DFT results

According to PBEsol, AcOH (space group R-3m) has an ε(0) of 13.8. At the MGGAC level, Au2CoSnS4 (space group I-42m) shows a density of states within about 0.2 eV of the Fermi energy of 0.633 states/eV per atom. At the r²SCAN level, HgMg4O5 (space group C2/m) shows an average nearest-neighbor distance at the 6-coordinate Hg site of 2.362 Å. According to r²SCAN, Ca2SSe (space group R3m) has a softest optical mode frequency at q = 0 (negative if unstable) of 128.8 cm^-1, an average κ_L at room temperature of 5.963 W m-1 K-1, a phonon thermal conductivity perpendicular to the c-axis at room temperature of 6.484 W m-1 K-1, a lattice thermal conductivity κ_L along c at room temperature of 4.922 W m-1 K-1 and an isotopically pure lattice thermal conductivity κ_pure at room temperature, averaged over x, y and z of 6.220 W m-1 K-1. At the LDA level, CdBe4Te5 (space group I-4m2) shows an electron band mass of 0.36 m₀. At the HLE17 level, RuTi3 (space group Immm) (-2% biaxial strain in the (001) plane) shows a density of states within about 0.2 eV of the Fermi energy of 1.263 states/eV per atom and an average v_F of 2.588 10⁵ m/s. At the PBEsol level, Co4Mn3Ge (space group I4/mmm) (+1.6% biaxial strain in the (100) plane) (remark: without LO-TO splitting) shows a highest phonon wavenumber at q = 0 (without LO–TO splitting) of 300 cm^-1. According to LDA, SnAl2Se (space group I-42d) has a volume of 25.8 A^3/atom. According to HSE06+D3(BJ), Sn3HfSSe7 (space group P3m1) (-1.2% biaxial strain in the (0001) plane) has a calculated band gap E_g of 0.93 eV. At the PBEsol level, GeC (space group R-3m) (-0.5% biaxial strain in the (0001) plane) shows a calculated band gap E_g of 0.34 eV. At the r2SCAN+D3(BJ) level, SnAl2SrO6 (space group R-3) shows a formation energy from the elements of -2.86 eV/atom. At the PBEsol level, stannite-type SnCdCu2Te4 (+0.75% uniaxial strain along [100]) shows a softest optical mode frequency at q = 0 (negative if unstable) of 41.64 cm^-1. According to r²SCAN, Al2Ga2N3P (space group P3m1) (on the lattice of In2Al2N3P) has a density of states within about 0.2 eV of the Fermi energy of 0.063 states/eV per atom. According to r²SCAN, In2YRbI6 (space group R3) has a m_h* (harmonic average over directions) of 0.804 m₀. At the r²SCAN level, Mo5W3 (space group Fmmm) shows a volume of 15.7 A^3/atom. According to PBEsol, Al3InN3As (space group Pm) has a volume of 14.1 A^3/atom.